We ran transition-state theory on RPBE with r²SCAN+rVV10's prefactor on a single Pd adatom at a triangular-microfacet step edge (B step) on the (111) face of Al (remark: the same calculation in r2SCAN+rVV10 missed its lab check on barriers; the adatom is metastable, as it's lower once it enters or rearranges the surface) and found that its rate constant k(25 °C) per path for hops along the step's lower edge is 2100 s⁻¹, its rate constant k(100 °C) per path for hops along the step's lower edge is 140000 s⁻¹, its rate constant k(250 °C) per path for hops along the step's lower edge is 1.7e+07 s⁻¹ and its rate constant k(400 °C) per path for hops along the step's lower edge is 2.3e+08 s⁻¹. We ran transition-state theory on RPBE with r²SCAN+rVV10's prefactor on a single Ta adatom at a B step (with a triangular microfacet) of Ir(111) (remark: the same calculation in r2SCAN+rVV10 missed its lab check on barriers) and found that its rate constant k(25 °C) per path for hops along the step's lower edge is 0.094 s⁻¹, its rate constant k(100 °C) per path for hops along the step's lower edge is 42 s⁻¹, its rate constant k(250 °C) per path for hops along the step's lower edge is 44000 s⁻¹ and its rate constant k(400 °C) per path for hops along the step's lower edge is 2.1e+06 s⁻¹. We ran transition-state theory on r²SCAN+rVV10 with PBEsol's prefactor on an isolated Mg adatom at the A step of stepped Pt(111) (square microfacet) (remark: this method missed its lab check on barriers; the slab's magnetism may be an artefact) and found that its rate constant k(25 °C) per path for hops along the step's lower edge is 260000 s⁻¹, its rate constant k(100 °C) per path for hops along the step's lower edge is 7.8e+06 s⁻¹, its rate constant k(250 °C) per path for hops along the step's lower edge is 3.8e+08 s⁻¹ and its rate constant k(400 °C) per path for hops along the step's lower edge is 3.3e+09 s⁻¹. We ran transition-state theory on r²SCAN+rVV10 with PBEsol's prefactor on a single Hf adatom at a close-packed step on the Rh(100) surface (remark: this method missed its lab check on barriers; the program warned about an electronic state; the slab's magnetism may be an artefact) and found that its rate constant k(25 °C) per path for hops along the step's lower edge is 20 s⁻¹, its rate constant k(100 °C) per path for hops along the step's lower edge is 3400 s⁻¹, its rate constant k(250 °C) per path for hops along the step's lower edge is 1.2e+06 s⁻¹ and its rate constant k(400 °C) per path for hops along the step's lower edge is 3.1e+07 s⁻¹.